With harmonic transition-state theory on rev-vdW-DF2, we obtain for the dissociation of adsorbed SiFN(CH$_{3}$)$_{2}$ into adsorbed SiN(CH$_{3}$)$_{2}$ and F on Si/Ti-terminated C54 TiSi$_{2}$(131) (a < b < c setting) (remark: this method missed its lab check on barriers) a log10 of the forward rate coefficient in s⁻¹ at 200 °C of 11.6, a log10 of the forward rate coefficient in s⁻¹ at 300 °C of 11.8, a log10 of the forward rate coefficient in s⁻¹ at 400 °C of 11.9 and a log10(k$_{rev}$/s⁻¹) at 300 °C, per site at unit coverages of 5.9.

Calculations on Au on the Cd site in zinc-blende CdTe (net magnetization 1 μB (q = 0), 0 μB (q = -1)) with DD-r2SCAN (remark: from an extrapolated curve; such barriers missed their lab check, and real ones can be far lower) yield a classical hole-capture energy barrier from the crossing of the configuration-coordinate curves, initial charge -1 of 0.27 eV.

With r2SCAN+rVV10, we obtain for Y-doped polar orthorhombic Hf$_{0.5}$Zr$_{0.5}$O$_{2}$ (Pca2₁) with Y on 12.5% of cation sites and charge-compensating vacancies on 3.12% of O sites (film constrained in plane to the (001) net of the polar phase, biaxially strained by -2%, own lowest-energy orientation, alloy modeled by one Hf$_{14}$Zr$_{14}$Y$_{4}$O$_{62}$ SQS) a cell volume divided by the number of cation sites of 33.94 Å³ and a mean in-plane stress (tensile positive) of -2.8 GPa.

With r2SCAN+rVV10//rev-vdW-DF2, we obtain for the surface reaction H$_{2}$O* → OH* + H* on the (110) face of molybdenum with 1.1 preadsorbed C6H5CH3 per nm² (surface cell area 1.75 nm²) (remark: not checked against measurements) an energy of reaction with all species adsorbed separately of -1.59 eV.

Calculations on one carbon atom introduced into the amorphous Mo$_{2}$C structure (mean of the supercells, without zero-point correction) with r²SCAN (remark: not checked against measurements; a most stable site has a host atom moved to another place, and a lower one may have been missed; a learned potential made the glass) yield a solution energy per solute atom at the energetically preferred site, with respect to diamond of -0.32 eV.

With rev-vdW-DF2, we obtain for AlH(CH$_{2}$CHCH$_{2}$) on Al-terminated NiAl(100) (remark: some starts fell apart, so it may be short-lived) a nearest-neighbour distance from adsorbate Al to surface Al of 2.49 angstrom, a d$_{min}$(C–Al), adsorbate C to surface Al of 2.03 angstrom, a d$_{min}$(H–Al), adsorbate H to surface Al of 1.73 angstrom, an Al–C bond distance in the adsorbate of 1.98 angstrom, a longest C-C bond length in the adsorbate of 1.54 angstrom and an Al–H bond distance in the adsorbate of 1.77 angstrom.

Calculations on the band of the rock of CH3 bonded to Si (mixed with the antisymmetric Si-C stretch of CH3 bonded to Si; bend of SH bonded to Ge; the 2nd highest in wavenumber of 3 such; 2 modes per cell) at the reacting site after the step S-H* + SiMe3(NMe2) → S-SiMe3* + HNMe2 on Ge(100)-(2×1), with one SH and one H on each dimer, and every SH on the same side of the row (1.3 nm² cell) with r2SCAN+rVV10 (remark: the product may have lower forms) yield a fraction of the band's vibrational character from the assigned motion of 44 %.

Calculations on the aqueous InCl$_{2}$(H$_{2}$O)-OIn(OH)$_{2}$(H$_{2}$O) + HCl reaction (In–O cleavage, In$_{2}$O$_{3}$ cluster model) (microsolvated by 3 additional H2O, c(preassociated etchant) = 1 mol/L, entering ligand first adds to the metal center) with r2SCAN-D4/SMD//B3LYP-D4 (remark: this method missed its lab check; includes the metal's uptake of water; the metal may hold too few waters; forms with a further bridge, which can be much lower, were left out) yield a G$_{rel}$ of the reactant complex (RC) at 25 °C, with the infinitely separated reactants set to zero of -78.6 kJ/mol, a ΔG of TS1 for In-Cl bond formation at 25 °C with respect to the separate reactants of -72.3 kJ/mol, a G(intermediate) − G(separated reactants) at 25 °C (bond intact, new non-aqua ligand on the metal) of -103.8 kJ/mol, a free energy of the second transition state (In–O bond breaking) relative to the isolated reactants at 25 °C of -66.3 kJ/mol and a G(product complex) − G(separated reactants) at 25 °C of -71.0 kJ/mol.